First-principles data

With PBE0-D3(BJ), we obtain for the gas-phase reaction ZrCl3(OEt) → ZrCl3 + OEt a Zr-L bond length in the reactant (L = leaving ligand, bound through O) of 1.861 Å, a Wiberg-Mayer bond order to the leaving group (total) of 1.18, a relaxed force constant of the cleaved bond, before cleavage of 468 N/m, a q_Bader(LG), reactant (LG = leaving group) of -0.54 e and an electronic dissociation energy to frozen fragments of 511 kJ/mol.
Calculations on the gas-phase reaction ZrCl(OMe)3 → ZrCl(OMe)2 + OMe with PBE0-D3(BJ) yield a Zr-L bond length in the reactant (L = leaving ligand, bound through O) of 1.906 Å, a Wiberg-Mayer bond order to the leaving group (total) of 1.01, a relaxed force constant of the cleaved bond, before cleavage of 403 N/m, a q_Bader(LG), reactant (LG = leaving group) of -0.63 e and an electronic dissociation energy to frozen fragments of 501 kJ/mol.
Calculations on the gas-phase reaction Zr(MeCp)(OEt)3 → Zr(MeCp)(OEt)2 + OEt with PBE0-D3(BJ) yield a Zr-L bond length in the reactant (L = leaving ligand, bound through O) of 1.939 Å, a Wiberg-Mayer bond order to the leaving group (total) of 0.96, a relaxed force constant of the cleaved bond, before cleavage of 317 N/m, a q_Bader(LG), reactant (LG = leaving group) of -0.66 e and an electronic dissociation energy to frozen fragments of 478 kJ/mol.
Calculations on the gas-phase reaction Zr(MeCp)2Me(OMe) → Zr(MeCp)2Me + OMe with PBE0-D3(BJ) yield a Zr-L bond length in the reactant (L = leaving ligand, bound through O) of 1.939 Å, a Wiberg-Mayer bond order to the leaving group (total) of 0.98, a relaxed force constant of the cleaved bond, before cleavage of 307 N/m, a q_Bader(LG), reactant (LG = leaving group) of -0.65 e and an electronic dissociation energy to frozen fragments of 468 kJ/mol.
Calculations on the gas-phase reaction ZrMe(OMe)3 → ZrMe(OMe)2 + OMe with PBE0-D3(BJ) yield a Zr-L bond length in the reactant (L = leaving ligand, bound through O) of 1.920 Å, a Wiberg-Mayer bond order to the leaving group (total) of 0.99, a relaxed force constant of the cleaved bond, before cleavage of 380 N/m, a q_Bader(LG), reactant (LG = leaving group) of -0.65 e and an electronic dissociation energy to frozen fragments of 510 kJ/mol.
With PBE0-D3(BJ), we obtain for the gas-phase reaction Zr(OMe)3(OiPr) → Zr(OMe)2(OiPr) + OMe a Zr-L bond length in the reactant (L = leaving ligand, bound through O) of 1.926 Å, a Wiberg-Mayer bond order to the leaving group (total) of 0.94, a relaxed force constant of the cleaved bond, before cleavage of 376 N/m, a q_Bader(LG), reactant (LG = leaving group) of -0.66 e and an electronic dissociation energy to frozen fragments of 493 kJ/mol.
Calculations on the gas-phase reaction Zr(OMe)3(OSiMe3) → Zr(OMe)3 + OSiMe3 with PBE0-D3(BJ) yield a Zr-L bond length in the reactant (L = leaving ligand, bound through O) of 1.947 Å, a Wiberg-Mayer bond order to the leaving group (total) of 0.90, a relaxed force constant of the cleaved bond, before cleavage of 343 N/m, a q_Bader(LG), reactant (LG = leaving group) of -0.68 e and an electronic dissociation energy to frozen fragments of 569 kJ/mol.
With PBE0-D3(BJ), we obtain for the gas-phase reaction Zr(OMe)3(OtBu) → Zr(OMe)2(OtBu) + OMe a Zr-L bond length in the reactant (L = leaving ligand, bound through O) of 1.927 Å, a Wiberg-Mayer bond order to the leaving group (total) of 0.94, a relaxed force constant of the cleaved bond, before cleavage of 375 N/m, a q_Bader(LG), reactant (LG = leaving group) of -0.67 e and an electronic dissociation energy to frozen fragments of 495 kJ/mol.
With PBE0-D3(BJ), we obtain for the gas-phase reaction Zr(OH)(OMe)3 → Zr(OMe)3 + OH a Zr-L bond length in the reactant (L = leaving ligand, bound through O) of 1.933 Å, a Wiberg-Mayer bond order to the leaving group (total) of 0.95, a relaxed force constant of the cleaved bond, before cleavage of 285 N/m, a q_Bader(LG), reactant (LG = leaving group) of -0.69 e and an electronic dissociation energy to frozen fragments of 541 kJ/mol.